Q: What does r²SCAN give for Pa(SO4)2Br (P-3m1)?
A: The mean electron effective mass is 5.00 m_e.

Q: What does r2SCAN+U give for Cr3B7O13F (F-43c)?
A: The mean electron effective mass is 35.00 m_e.

Q: What does r2SCAN+rVV10 give for YCuTe2 (P-421m)?
A: The mean electron effective mass is 0.56 m_e.

Task: estimate the r2SCAN+rVV10 result for KEuI3 (Cmcm).
Answer: mean electron effective mass 0.62 m_e

Task: estimate the r2SCAN+rVV10 result for K2LiGeBr5 (Cmc21).
Answer: mean electron effective mass 0.68 m_e

Q: What does r²SCAN give for NaYSiS4 (P21/m)?
A: The mean electron effective mass is 1.10 m_e.

Q: What does r2SCAN+rVV10 give for AgHgGaBr4 (I-4)?
A: The mean electron effective mass is 1.70 m_e.

Task: estimate the r²SCAN result for Nb4Co5As5 (I-4).
Answer: mean electron effective mass 2.10 m_e

Q: What does r²SCAN give for Na4CaSi2Se6 (C2)?
A: The mean electron effective mass is 0.77 m_e.

Q: What does r2SCAN+rVV10 give for C7H11N3O3 (P-1)?
A: The mean electron effective mass is 4.50 m_e.

Q: What does r²SCAN give for AgPd(BF4)F2 (P1)?
A: The mean electron effective mass is 13.00 m_e.

Task: estimate the r²SCAN result for OsSbSe (P21/c).
Answer: mean electron effective mass 1.80 m_e

Q: What does r2SCAN+rVV10 give for Rb2RhCl4F2 (C2/m)?
A: The mean electron effective mass is 7.30 m_e.

Task: estimate the r2SCAN+rVV10 result for SiS2 (C2).
Answer: mean electron effective mass 0.84 m_e

Task: estimate the r²SCAN result for Sr6ZnRu2O12 (C2/m).
Answer: mean electron effective mass 13.00 m_e

Task: estimate the r2SCAN+rVV10 result for Cd3In2Br8 (C2/m).
Answer: mean electron effective mass 0.53 m_e

Task: estimate the r2SCAN+rVV10 result for SrPuBr4 (R-3m).
Answer: mean electron effective mass 0.51 m_e

Task: estimate the r²SCAN result for CmZn3As3 (R-3).
Answer: mean electron effective mass 0.47 m_e

Task: estimate the r²SCAN result for InSbO3 (R3m).
Answer: mean electron effective mass 0.49 m_e

Q: What does r2SCAN+U+rVV10 give for Rb2Mn3Br8 (R-3m)?
A: The mean electron effective mass is 0.36 m_e.

Task: estimate the r2SCAN+U result for K2NiF4-type Sr2MnO4.
Answer: mean electron effective mass 0.43 m_e

Task: estimate the r²SCAN result for mullite-type Bi2Al4O9.
Answer: mean electron effective mass 0.60 m_e

Task: estimate the r2SCAN+rVV10 result for Zr3TiS8 (R-3m).
Answer: mean electron effective mass 0.74 m_e

Q: What does r²SCAN give for K3TiOF5 (Cm)?
A: The mean electron effective mass is 42.00 m_e.